With PBE0-D3(BJ)/SMD//B3LYP-D4, we obtain for the Si–O cleavage reaction Si(OSiH3)(CH3)2–OSiH3 + HF + HCl in water (cluster model of low-k OSG) (reactants plus 3 explicit H2O, preformed etchant complex conc. 1 M, associative mechanism) (remark: this method missed its lab check; the change with temperature is unreliable) a log10 of the Eyring rate per bond in s⁻¹ (80 °C, 1 mol/L of preassociated etchant) of -1.0.

Calculations on a substitutional sulfur atom paired with a substitutional germanium atom in diamond (carbon) (charge -1, spin 1/2, about Cs symmetry, nucleus: S with 3 C at 1.71 to 1.97 Å and 1 Ge at 1.98 Å, part of the defect, 1.97 Å from the atom with the most spin) with HSE06 yield a quadrupole coupling eQVzz/h of ³³S of -19.0 MHz, a field-gradient asymmetry η of 0.20, a net spin on the atom (in its Voronoi cell) of 0.268 electrons, a net s spin on the atom (in its PAW sphere) of 0.025 electrons, a net p spin on the atom (in its PAW sphere) of 0.156 electrons and a net d spin on the atom (in its PAW sphere) of 0.039 electrons.

With RPBE, we obtain for a single Ru adatom on Ta(110) with 0.25 ML Co substituted into the top layer (remark: not checked against measurements; the adatom is metastable, as it's lower once it enters or rearranges the surface; it may sink or react before it hops; it's partly embedded in the top layer; the slab's magnetism may be an artefact; the added element's arrangement is assumed) a hopping diffusion barrier in the easiest direction of 0.972 eV and a barrier for exchange with a surface atom of 0.107 eV.

With RPBE + harmonic transition-state theory on rescaled r2SCAN geometries and vibrations, we obtain for an added boron atom in amorphous Al60Ti40 (average over structural realizations, tunnelling omitted) (remark: not checked against measurements; a site's energy may be too low, if the glass itself settled; a most stable site has a host atom moved to another place, and a lower one may have been missed; a learned potential made the glass; may be off by several orders of magnitude) a log10 of the diffusivity in m²/s (25 °C) of -38.0, a log10 of the diffusivity in m²/s (100 °C) of -31.7 and a log10 of the diffusivity in m²/s (400 °C) of -20.4.

With RPBE//rev-vdW-DF2, we obtain for adsorbed CH3 on Al-terminated Ni2Al3(10-11) (remark: the same calculation in rev-vdW-DF2 missed its lab check) an adsorption energy (negative if bound) of -2.27 eV and a formation energy (against CH4(g) and H2(g)) of 0.11 eV.

With HSE06 ΔSCF on r2SCAN+rVV10 geometries, we obtain for a surface Hf atom (bonded to 5 O, and to F of the adsorbate; 0.9 Å below the adsorbate-free surface's top heavy atom; Hf-O 1.92 to 2.41 Å, Hf-adsorbate F 2.08 Å) beside reacted hexafluorobutadiene (split into C4F4 (on Hf and O) and 2 × F (on Hf)) on bare monoclinic-phase HfO2 (001) substrate (coverage 0.95 × 10¹⁴ cm⁻²) (remark: its lab check passed, but had no case like this; the surface is metastable, as it has a lower form; its calibration, in a metal, may not carry over; other products may be lower; less sure for a transition metal in a compound) a core-level Hf 4f7/2 binding energy (from the vacuum level of the adsorbate-free surface, calibrated to one measured line) of 22.45 eV.

Calculations on a bismuth-on-yttrium substitution in cubic yttrium(III) oxide (Ia-3) (net charge -2, at the Y lattice position having 6 O atoms 2.25 to 2.33 Å away) with r2SCAN (remark: such values missed their lab check, which had only other elements) yield an initial-state Y 3d binding-energy shift from the perfect crystal (one atom 4.1 Å from the defect's centre) of -0.59 eV and an initial-state Y 3d binding-energy shift from the perfect crystal (one atom 4.6 Å from the defect's centre) of -0.62 eV.

Calculations on Ge–O scission by HF2⁻(aq) in the Ge(OH)3-OSiH3 cluster representing the oxide of SiGe (no additional explicit waters, 1 M etchant, associative pathway) with r2SCAN-D4/SMD//B3LYP-D4 (remark: this method missed its lab check; with so few waters the separated reactants lie too high, so the etchant seems too reactive) yield a Gibbs energy of the reactant complex relative to the separated reactants (25 °C) of -10.9 kJ/mol, a Gibbs energy of the first transition state relative to the separated reactants (Ge-F forms, 25 °C) of -4.5 kJ/mol, a Gibbs energy of the intermediate relative to the separated reactants (adduct, 25 °C) of -14.0 kJ/mol, a Gibbs energy of the second transition state relative to the separated reactants (Ge-O breaks and H transfer, 25 °C) of 13.4 kJ/mol and a Gibbs energy of the product complex relative to the separated reactants (25 °C) of -34.3 kJ/mol.